First-principles data

a-HfO2 with 6.7 F/nm², etch step *HfF5 + *O + HF(g) + H2O(g) → *HfF5-F + *O-H + H2O(g) (HF splitting its H-F bond over HfF5 and O, with H2O as the proton's relay), at a site where one Hf atom starts bonded to F at 1.89, F at 2.06, F at 2.09, F at 2.15, F at 2.16, O at 1.96 Å, 1.19 nm² cell by r²SCAN+rVV10 (remark: one patch of a glass that a learned potential made; one site of one small amorphous model; the surface is metastable, as it has a lower form) -> zero-point vibrational energy correction to the coadsorption energy of both reactants before reaction 0.19 eV, change in zero-point energy from the separated reactants to the separated products 0.08 eV
monoclinic (P21/c) HfO2 with Ca on 9.38% of the cation sites and compensating vacancies on 4.69% of the O sites, stress-free, one quasi-random Hf29Ca3O61 cell by r²SCAN+rVV10 -> average Z*_Born(Ca) 2.50 e, average Z*_Born(Hf) 5.03 e, average Z*_Born(O) -2.52 e
bare TiN(100), bis(ethylcyclopentadienyl)ruthenium adsorbed on a full inhibitor layer of hexafluoroacetylacetone (enol) (bound by Hhfac → C5HO2F6* + ½ H2; 2.8 per nm²), 1.78 nm² cell by transition-state theory on optB88-vdW//r²SCAN+rVV10 (remark: not checked against measurements; its electronic state is in doubt; with estimated vibrations) -> log10 of the rate coefficient for molecular desorption in s⁻¹ at 150 °C 9.5, log10 of the rate coefficient for molecular desorption in s⁻¹ at 250 °C 11.2, log10 of the rate coefficient for molecular desorption in s⁻¹ at 350 °C 12.3
reaction Ni(iPr-dad)2(g) + SiH4(g) → NiSi(s) + 10/3 CH3CHCH2(g) + 2 CH3CN(g) + 2 HCN(g) + 4 H2(g), iPr-dad: 1,4-diisopropyl-1,4-diazabutadiene by optB88-vdW//rev-vdW-DF2 (remark: this method missed its lab check, putting depositions too far uphill) -> electronic energy change of the reaction, ΔE 5.69 eV, reaction free energy ΔG(T = 200 °C, pi = 1 bar for each gas) -2.54 eV, reaction free energy ΔG(T = 300 °C, pi = 1 bar for each gas) -4.03 eV, reaction free energy ΔG(T = 400 °C, pi = 1 bar for each gas) -5.52 eV